Computed values

scission of the Si-N bond of Si(NHSiH₃)(OH)₂-NHSiH₃ (a Si3N4 model cluster) by H₂PO₄⁻ in aqueous solution, associative attack at 1 molar etchant, with 3 more water molecules included explicitly / LC-ωPBE-D3(BJ)/SMD//B3LYP-D4 (remark: this method missed its lab check; the change with temperature is unreliable; ωB97M-V's Si-N barriers are far below those from measured etch rates) / log10 of the Eyring rate per bond in s⁻¹ (80 °C, 1 mol/L of etchant): 3.2 / log10 of the Eyring rate per bond in s⁻¹ (160 °C, 1 mol/L of etchant): 2.9
cleavage of the Ti–O bond by aqueous OH⁻ in the Ti(OH)₃-OTi(OH)₃ cluster model of TiO₂, 1 M etchant, no further explicit water, hydrolysis / ωB97M-V/C-PCM//B3LYP-D4 (remark: this method missed its lab check; the change with temperature is unreliable; the metal has fewer neighbors than in many solids, so may react far more easily than its film; the metal may hold too few waters; with so few waters the barrier may be far off; ωB97M-V's barriers on metals are below measured ones; forms with a further bridge, which can be much lower, were left out) / log10 of the Eyring rate per bond in s⁻¹ (80 °C, 1 mol/L of etchant): 8.3
aqueous SiH(OH)₂-H + HF₂⁻ reaction (Si-H bond broken), associative attack at 1 molar etchant, with 3 more water molecules included explicitly / r2SCAN-D4/SMD//B3LYP-D4 (remark: this method missed its lab check; the change with temperature is unreliable) / log10 of the Eyring rate per bond in s⁻¹ (80 °C, 1 mol/L of etchant): 5.9
aqueous cleavage of the Si-O bond of Si-OH at a corner of the cube Si8O12, whose other corners bear H (a cluster model of SiO2) by acid hydrolysis with H3O⁺, associative attack at 1 molar etchant, with 3 more water molecules included explicitly / r2SCAN-D4/SMD//B3LYP-D4 (remark: this method missed its lab check; the change with temperature is unreliable; probably too high, as the hydronium must stay beside the bond) / log10 of the Eyring rate per bond in s⁻¹ (80 °C, 1 mol/L of etchant): -2.0 / log10 of the Eyring rate per bond in s⁻¹ (160 °C, 1 mol/L of etchant): -1.0
aqueous cleavage of the Ge-O bond of Ge(GeH3)3-OH (a cluster model of germanium) by water, pure water, 3 explicit water molecules added, via the associative pathway / ωB97M-V/C-PCM//B3LYP-D4 (remark: this method missed its lab check; the change with temperature is unreliable) / log10 of the Eyring rate per bond in s⁻¹ (80 °C, in pure water): -5.2 / log10 of the Eyring rate per bond in s⁻¹ (160 °C, in pure water): -3.4
aqueous-phase scission of the silicon–oxygen bond in Si(OH)₂F-OSiH₃ (a molecular model for SiO₂) by H₃PO₄, associative attack at 1 molar etchant, with 4 more water molecules included explicitly / LC-ωPBE-D3(BJ)/SMD//B3LYP-D4 (remark: this method missed its lab check; the change with temperature is unreliable) / log10 of the Eyring rate per bond in s⁻¹ (80 °C, 1 mol/L of etchant): 2.0 / log10 of the Eyring rate per bond in s⁻¹ (160 °C, 1 mol/L of etchant): 2.1
Si–O bond cleavage in Si(OSiH₃)(OH)F-OSiH₃ (a cluster model of SiO₂) by H₃PO₄ together with H₃O⁺ in aqueous solution, associative mechanism, 3 additional explicit waters, preformed etchant complex at 1 mol/L / ωB97M-V/C-PCM//B3LYP-D4 (remark: this method missed its lab check; the change with temperature is unreliable) / log10 of the Eyring rate per bond in s⁻¹ (80 °C, 1 mol/L of preassociated etchant): -1.9 / log10 of the Eyring rate per bond in s⁻¹ (160 °C, 1 mol/L of preassociated etchant): -1.4
the aqueous cleavage of the Si-O bond of Si(OH)2F-OSiH3 (a cluster model of SiO2) by F⁻, no further explicit waters, etchant at 1 mol/L, associative path / ωB97M-V/C-PCM//B3LYP-D4 (remark: this method missed its lab check; the change with temperature is unreliable; with so few waters the barrier may be far off) / log10 of the Eyring rate per bond in s⁻¹ (80 °C, 1 mol/L of etchant): 2.9
B–N bond breaking in the BN model cluster B(NH₂)₂–NHB(NH₂)₂ by OH⁻ in water, associative attack at 1 molar etchant, with 3 more water molecules included explicitly / LC-ωPBE-D3(BJ)/SMD//B3LYP-D4 (remark: this method missed its lab check; the change with temperature is unreliable) / log10 of the Eyring rate per bond in s⁻¹ (80 °C, 1 mol/L of etchant): -4.3
Ga–N bond cleavage in Ga(NH₂)₂(NH₃)-NHGa(NH₂)₂(NH₃) (a cluster model of GaN) by F⁻ in aqueous solution, 3 additional explicit H₂O, etchant at 1 mol L⁻¹, path starting with binding of the new group at the metal center / ωB97M-V/C-PCM//B3LYP-D4 (remark: this method missed its lab check; the change with temperature is unreliable; the metal has fewer neighbors than in many solids, so may react far more easily than its film; the metal may hold too few waters; ωB97M-V's barriers on metals are below measured ones; forms with a further bridge, which can be much lower, were left out) / log10 of the Eyring rate per bond in s⁻¹ (80 °C, 1 mol/L of etchant): 5.0
aqueous H₂O₂ etch step on an oxidized Sn nitride surface (cluster Sn(OH)₃-NHSn(OH)₃, Sn-N bond broken, O-O bond kept), 3 additional explicit H₂O, etchant at 1 mol L⁻¹, path starting with binding of the new group at the metal center / PBE0-D3(BJ)/SMD//B3LYP-D4 (remark: this method missed its lab check; the change with temperature is unreliable; the metal has fewer neighbors than in many solids, so may react far more easily than its film; the metal may hold too few waters; ωB97M-V's barriers on metals are below measured ones; forms with a further bridge, which can be much lower, were left out) / log10 of the Eyring rate per bond in s⁻¹ (80 °C, 1 mol/L of etchant): 3.5
oxidative attack of H₂O₂ on the Al–N bond of the Al(OH)₂(H₂O)–NH₂ cluster model of AlN in water, multistep oxidation in 1 M etchant with 3 extra explicit solvent waters / DLPNO-CCSD(T)/CBS//B3LYP-D4 plus ωB97M-V/SMD solvation (remark: this method missed its lab check; the change with temperature is unreliable; the metal has fewer neighbors than in many solids, so may react far more easily than its film; the metal may hold too few waters; ωB97M-V's barriers on metals are below measured ones) / log10 of the Eyring rate per bond in s⁻¹ (80 °C, 1 mol/L of etchant): -11.3
Si-O bond breaking by H2O in the water-solvated Si(OSiH₃)(OH)₂-OSiH₃ cluster model of SiO₂, no added explicit water, 1 mol L⁻¹ etchant, associative reaction path / DLPNO-CCSD(T)/CBS//B3LYP-D4 plus ωB97M-V/SMD solvation (remark: this method missed its lab check; the change with temperature is unreliable) / log10 of the Eyring rate per bond in s⁻¹ (80 °C, in pure water): -10.7 / log10 of the Eyring rate per bond in s⁻¹ (160 °C, in pure water): -7.4
NH₃-assisted Si-O hydrolysis step in aqueous etching of SiO₂ (modeled by the Si(OSiH₃)₃-OH cluster), associative attack at 1 molar etchant, with 3 more water molecules included explicitly / PBE0-D3(BJ)/SMD//B3LYP-D4 (remark: this method missed its lab check; the change with temperature is unreliable) / log10 of the Eyring rate per bond in s⁻¹ (80 °C, 1 mol/L of etchant): 1.5
aqueous-phase Zr–O bond breaking by the HF₂⁻ anion in zirconium silicate modeled by the Zr(OSiH₃)₂(OH)-OSiH₃ cluster, 3 additional explicit H₂O, etchant at 1 mol L⁻¹, path starting with binding of the new group at the metal center / LC-ωPBE-D3(BJ)/SMD//B3LYP-D4 (remark: this method missed its lab check; the change with temperature is unreliable; another path, with a much lower barrier, may be taken instead; the metal has fewer neighbors than in many solids, so may react far more easily than its film; the metal may hold too few waters; ωB97M-V's barriers on metals are below measured ones; forms with a further bridge, which can be much lower, were left out) / log10 of the Eyring rate per bond in s⁻¹ (80 °C, 1 mol/L of etchant): 4.2
cleavage of the Al–N bond by aqueous HF₂⁻ in the AlF₂(H₂O)-NHAl(OH)₂(H₂O) cluster model of AlN, 3 additional explicit H₂O, etchant at 1 mol L⁻¹, path starting with binding of the new group at the metal center / r2SCAN-D4/SMD//B3LYP-D4 (remark: this method missed its lab check; the change with temperature is unreliable; the metal has fewer neighbors than in many solids, so may react far more easily than its film; the metal may hold too few waters; ωB97M-V's barriers on metals are below measured ones; forms with a further bridge, which can be much lower, were left out) / log10 of the Eyring rate per bond in s⁻¹ (80 °C, 1 mol/L of etchant): 7.8
Si–O bond cleavage in water of the SiON model cluster Si(NH₂)₂(OH)–OSiH₃ by HF with added HCl, associative mechanism, 3 additional explicit waters, preformed etchant complex at 1 mol/L / r2SCAN-D4/SMD//B3LYP-D4 (remark: this method missed its lab check; the change with temperature is unreliable; probably overstates the barrier, as another protonated group would leave first; another path, with a much lower barrier, may be taken instead) / log10 of the Eyring rate per bond in s⁻¹ (80 °C, 1 mol/L of preassociated etchant): 8.1
aq. HO₂⁻ oxidation of Si(OH)F₂-GeH₃ (Si-Ge bond, cluster model for SiGe), multistep oxidation in 1 M etchant with 3 extra explicit solvent waters / r2SCAN-D4/SMD//B3LYP-D4 (remark: this method missed its lab check; the change with temperature is unreliable; another of the molecules may react from a side branch more easily; rough, as its top isn't a saddle; ωB97M-V's barriers for Ge and SiGe are far above those from measured etch rates) / log10 of the Eyring rate per bond in s⁻¹ (80 °C, 1 mol/L of etchant): 6.4
Si-Si bond scission by OH⁻(aq) at the SiH₂-SiH₂ unit of cyclo-SiH₂(SiH₂)₄ (a molecular model of a-Si), associative attack at 1 molar etchant, with 3 more water molecules included explicitly / LC-ωPBE-D3(BJ)/SMD//B3LYP-D4 (remark: this method missed its lab check; the change with temperature is unreliable) / log10 of the Eyring rate per bond in s⁻¹ (80 °C, 1 mol/L of etchant): 1.2
Si–N bond cleavage in Si(CH₃)₂(NH₂)-NHSiH₃ (SiCN cluster model) by HF₂⁻ and NH₄⁺ in aqueous solution, associative mechanism, 3 additional explicit waters, preformed etchant complex at 1 mol/L / r2SCAN-D4/SMD//B3LYP-D4 (remark: this method missed its lab check; the change with temperature is unreliable; probably overstates the barrier, as another protonated group would leave first; ωB97M-V's Si-N barriers are far below those from measured etch rates) / log10 of the Eyring rate per bond in s⁻¹ (80 °C, 1 mol/L of preassociated etchant): 7.7
cleavage of the Si–N bond in the silicon nitride model cluster Si(NH₂)₃-N(SiH₃)₂ by aqueous HF₂⁻ in the presence of NH₄⁺, associative mechanism, 3 additional explicit waters, preformed etchant complex at 1 mol/L / ωB97M-V/C-PCM//B3LYP-D4 (remark: this method missed its lab check; the change with temperature is unreliable; probably overstates the barrier, as another protonated group would leave first; a lower path may exist; ωB97M-V's Si-N barriers are far below those from measured etch rates) / log10 of the Eyring rate per bond in s⁻¹ (80 °C, 1 mol/L of preassociated etchant): -0.9
Si-H bond of Si(OSiH₃)(SiH₃)₂-H, a model cluster for native silicon oxide, oxidized by aqueous ClO⁻, multistep oxidation in 1 M etchant with 3 extra explicit solvent waters / ωB97M-V/C-PCM//B3LYP-D4 (remark: this method missed its lab check; the change with temperature is unreliable; only the oxidant's O transfer was searched, and its Cl transfer may be much faster) / log10 of the Eyring rate per bond in s⁻¹ (80 °C, 1 mol/L of etchant): 2.0
Si–Ge bond scission in SiH(GeH₃)(OH)-GeH₃, a molecular model of SiGe, via acidic hydrolysis with H₃O⁺ in water, direct reaction in 1 M etchant without forming an adduct, 3 extra explicit solvent waters / ωB97M-V/C-PCM//B3LYP-D4 (remark: this method missed its lab check; the change with temperature is unreliable; probably too high, as the hydronium must stay beside the bond; ωB97M-V's barriers for Ge and SiGe are far above those from measured etch rates) / log10 of the Eyring rate per bond in s⁻¹ (80 °C, 1 mol/L of etchant): -12.9 / log10 of the Eyring rate per bond in s⁻¹ (160 °C, 1 mol/L of etchant): -10.1
hydrolysis of the Si–O bond of Si(CH₃)(OH)₂-OSiH₃ (a low-k organosilicate cluster model) in aqueous solution, direct path (no adduct), 1 extra explicit water, pure water / ωB97M-V/C-PCM//B3LYP-D4 (remark: this method missed its lab check; the change with temperature is unreliable) / log10 of the Eyring rate per bond in s⁻¹ (80 °C, in pure water): -7.9 / log10 of the Eyring rate per bond in s⁻¹ (160 °C, in pure water): -5.6